First-principles data

We ran RPBE//rev-vdW-DF2 on TaBr₅* dissociation to TaBr₄* + Br* on the (110) face of Al-terminated Al₃Ta carrying 3.6 CH₃CH(CH₂)CH₃ per nm² (1.4 nm² cell) (remark: the layer rearranges into a higher form than its reference, and a lower one may exist; it binds differently on the clean surface) and found that its difference in gas-referenced transition-state energy between the covered and clean surfaces (covered − clean) is 2.58 eV.
When the reaction OH(surface) + HCl(g) → Cl(surface) + H2O(g) on α-quartz SiO2(10-10) with 7.6 vicinal silanols per nm², after replacing 7.6 OH per nm² by Cl (1.31 nm² cell) is calculated with rev-vdW-DF2//r²SCAN+rVV10 (remark: not checked against measurements), the ΔE_r averaged over coverage from 0 to this value is 0.41 eV and the average reaction energy from 5.4 per nm² to this coverage is 0.38 eV.
We ran r²SCAN+rVV10 with spin–orbit coupling on aluminum substituting for tin in a free-standing black-phosphorus-like puckered SnSe monolayer (remark: the same atoms are lower as another defect; such values missed their lab check) and found that its acceptor ionization energy (0/-1) is 1.03 eV, its (0/-1) level's depth below the conduction band minimum is 0.27 eV and its CTL (0/-1) w.r.t. vacuum is -3.61 eV.
When the point defect La_Ti in dititanium nitride [P4₂/mnm] (rich limits set by the pure elements or spontaneous vacancies, ignoring other compounds) is calculated with PBEsol on r²SCAN geometries (remark: not checked against measurements), the defect formation energy of dissolved La, Ti-rich chemical potentials, bulk La reference is 4.26 eV and the defect formation energy of dissolved La, N-rich chemical potentials, bulk La reference is 2.05 eV.
When Si on Hf's site near the interface of monoclinic HfO2(001) on amorphous SiO2 (0.4 Å into the monoclinic HfO2 from interface 2, at a site bonded to 7 O) is calculated with HSE06 (remark: one site in one model; includes a wider rearrangement of the stack; not converged with the cell's size; this method missed its lab check; includes rebonding), the configuration-coordinate difference ΔQ between the 0 and -2 charge states is 16.3 amu^½ Å.
When GaAs (F-43m) with P on 1.56% of the As sites (3.4×10²⁰ cm⁻³) (periodic array of neutral dopants, at the undoped r2SCAN lattice, no spin-orbit coupling) is calculated with r²SCAN (remark: the same calculation in HSE06 missed its lab check), the computed doping-induced change in the separation of the host-like conduction and valence band edges is 0.005 eV.
When an O atom (neighbours Ga at 1.85 Å (which has 4 O), Ga at 1.89 Å (4 O), Ga at 1.98 Å (5 O), In at 2.49 Å (6 O); 2.43 Å from the defect) at an O vacancy (charge +2; the missing O was bonded to 1 In, 2 Ga and 1 Zn; nearest metals In at 2.0 Å, Ga at 2.3 Å, Zn at 2.4 Å, Ga at 2.4 Å and In at 2.7 Å) in amorphous In-Ga-Zn oxide (In:Ga:Zn = 1:3:2) is calculated with r²SCAN with a full core hole (remark: such values missed their lab check; a learned potential made the glass; includes a lasting rearrangement of the glass), the O K-edge XANES onset shift (same atom, with defect minus without) is 0.39 eV and the shift of the intensity-weighted mean energy of the O K-edge absorption vs. the same atom with the defect absent is -0.46 eV.
We ran r²SCAN molecular dynamics on the recoil ejection of AlCl from the surface of rearranged form of amorphous Al2O3 with OH, then modified (OH replaced by Cl: 5.4 per nm²) (kick along the outward normal to the group fragment of 1 Al and 1 Cl as a whole with ligands that it shared with its neighbours, which has 3 Al-O and 1 Cl-Al bonds to the surface and whose Al lies 3.80 Å below the highest atom, 1.11 nm² cell at 0 K, one trajectory after a recoil of 28.84 eV) (remark: a learned potential made the glass) and found that its magnetic moment within the fragment of 1 Al and 1 Cl's atomic spheres (at 103.03 fs) is 0.21 μB.
We ran r²SCAN on ScAl₂ [Fd3̄m] (remark: not checked against measurements) and found that its bulk ballistic G/A along [110] (T = 300 K) is 0.544 ×10¹⁵ S/m².
When an extra S atom in amorphous Ti35Al15N50 (in one cell, at the highest saddle of the easiest endless path, with nearby atoms N 1.69, Ti 2.28, Ti 2.31, Ti 2.40 Å away, without zero-point energy) is calculated with r²SCAN (remark: not checked against measurements; an unconverged hop may be higher; for H in metallic glasses such barriers are mostly above the measured ones; a learned potential made the glass), the permeability activation energy E_Φ per atom referenced to ³S₂(g) is 2.82 eV.
We ran HSE06 on an Al vacancy close to the SiO₂/Al₀.₂₅Ga₀.₇₅N interface for the two polar orientations of Al₀.₂₅Ga₀.₇₅N (5.8 Å into the Al0.25Ga0.75N from interface 1, the metal face, (0001), of Al0.25Ga0.75N against SiO2, at a site bonded to 4 N) (remark: one site in one model; not converged with the cell's size; this method missed its lab check) and found that its effective correlation energy U for defect charge q = -1 is 0.34 eV.
We ran RPBE on Rh replacing Co at the 1/3⟨11-20⟩(0001) edge dislocation in cobalt [P6₃/mmc] (Burgers vector 1/3⟨11-20⟩, line along ⟨1-100⟩, glide plane (0001), one defect per 8.7 Å of line) and found that its Rh nearest-neighbour distance in bulk is 2.54 angstrom, its Löwdin charge of Rh in the bulk is -0.15 e and its Hirshfeld-projected atomic moment of rhodium at a bulk site, away from the dislocation is 0.61 Bohr magnetons.